Simulation summary

Calculations on Na$_{4}$BrCl$_{3}$ in No. 221 with HSE (remark: doubtful: it includes the strain energy of another functional's geometry) yield a mixing energy relative to NaBr and NaCl in the Fm$\bar{3}$m structure of 9.110 meV/atom.